Calculated properties

Within r2SCAN+SOC, conduction electrons in cubic Ag3PO4 (remark: The undoped crystal's own electrons and holes change the coefficient by 10 μV/K or more up to 10¹⁸ per cm³ at 600 K and up to 10¹⁹ at 900 K, and the second set's often at heavier doping and lower temperature too. Those values hang on the gap, and on giving electrons and holes the same relaxation time. r2SCAN usually makes a gap too narrow. HSE06 gives these bands a gap of 1.76 eV) is found to have a S at carrier concentration 1e+18 cm⁻³ and T = 900 K of -249 uV/K, a S at carrier concentration 1e+19 cm⁻³ and T = 900 K of -284 uV/K and a S at carrier concentration 1e+20 cm⁻³ and T = 900 K of -146 uV/K. Cs2NaAu3C6N6 (#194) was studied in DFT (r2SCAN), where its total (electronic + ionic) dielectric constant equals 5.3. M-type TaGdO4 (#15) was studied in DFT (r2SCAN), where its mean linear thermal expansivity at 1000 K equals 9.8 ppm/°C. AlCo4CuSe8 (#216) (calculated at 600 K) was studied in DFT (r2SCAN), where its κ_lat equals 5.4 W/m·K, its lattice thermal conductivity without isotope scattering equals 5.4 W/m·K, its phonon thermal conductivity κ_ph in grains of size 100 nm equals 3.2 W/m·K, its lattice thermal diffusivity equals 2.4 mm²/s, its ρc_v equals 2.22 MJ/(m³ K) and its anharmonic phonon line width in % of frequency (heat-capacity-weighted average) equals 1.8. Within HSE06+SOC, holes in SrCa3Te4 (Cmmm) is found to have a S at carrier concentration 1e+18 cm⁻³ and T = 300 K of 446 uV/K, a S at carrier concentration 1e+19 cm⁻³ and T = 300 K of 253 uV/K, a S at carrier concentration 1e+20 cm⁻³ and T = 300 K of 93 uV/K and a S at carrier concentration 1e+21 cm⁻³ and T = 300 K of 25 uV/K. Within DFT (r2SCAN), LaGe (#63) is found to have an a-axis plasma energy of 2.5 eV, a Drude plasma frequency along b of 3.2 eV and a Drude plasma energy ħω_p in the c direction of 3.1 eV. Conduction electrons in InIr2Nb2Sb (#122) was studied in r2SCAN+SOC (remark: The undoped crystal's own electrons and holes change the coefficient by 10 μV/K or more up to 10¹⁸ per cm³ at 600 K and up to 10¹⁹ at 900 K, and the second set's often at heavier doping and lower temperature too. Those values hang on the gap, and on giving electrons and holes the same relaxation time. HSE06 gives these bands a gap of 1.00 eV), where its largest ratio of power factor to scattering time at 300 K equals 7.2 ×10¹⁰ W/(m K² s), its largest ratio of power factor to scattering time at 600 K equals 19 ×10¹⁰ W/(m K² s) and its largest ratio of power factor to scattering time at 900 K equals 29 ×10¹⁰ W/(m K² s). V2ZrSe4 (#8) (calculated at 600 K) was studied in DFT (r2SCAN), where its frequency at which the normalised accumulated lattice thermal conductivity for 100 nm crystallites reaches 50% equals 63 cm^-1 and its frequency at which the normalised accumulated lattice thermal conductivity for 100 nm crystallites reaches 90% equals 134 cm^-1. RuRhSr2O8 (#1) was studied in r2SCAN and HSE06 (remark: signs depend on the cell's orientation), where its piezoelectric strain constant d11 equals 8.3 pC/N, its piezoelectric strain constant d12 equals -7.0 pC/N, its piezoelectric strain constant d13 equals 0.6 pC/N, its piezoelectric strain constant d14 equals -7.5 pC/N, its piezoelectric strain constant d15 equals -3.1 pC/N and its piezoelectric strain constant d16 equals -0.7 pC/N. Within r2SCAN+U, Ca3Ge3Mo2O12 (#230) is found to have a nearest-neighbour bond length d(Ge–O) of 1.76 Å, a nearest-neighbour bond length d(Mo–O) of 2.13 Å and a nearest-neighbour bond length d(Ca–O) of 2.42 Å. clinopyroxene MnCaSi2O6 was studied in r2SCAN+U, where its nearest-neighbour bond length d(Si–O) equals 1.59 Å, its nearest-neighbour bond length d(Mn–O) equals 2.12 Å and its nearest-neighbour bond length d(Ca–O) equals 2.32 Å. TiCa2O4 (#62) was studied in DFT (r2SCAN), where its high-frequency edge of the phonon DOS equals 824 cm^-1, its maximum ω_LO(Γ) equals 824 cm^-1, its ⟨ω_ph⟩ equals 354 cm^-1, its first-moment Debye temperature equals 679 K, its largest frequency gap in the phonon band structure equals 170 cm^-1 and its zero-point vibrational energy (ZPVE) equals 65.8 meV per atom.